{"formula": "a-Si3N4 with 4.3 NH2/nm² and 4.3 NH/nm²", "case": "Al atom (bonded to 3 Cl, and to N of the surface) of intact adsorbed AlCl3, adsorption density 0.86 nm⁻²", "xc": "r2SCAN ΔSCF on r2SCAN+rVV10 geometries", "remark": "its lab check passed, but had no case like this; one small patch, and a learned potential made the glass; the surface is metastable, as it has a lower form; its calibration, in a metal, may not carry over", "Al 2p3/2 XPS peak position on a binding-energy scale zeroed at the adsorbate-free surface's vacuum level and calibrated with one measured line [eV]": 78.80}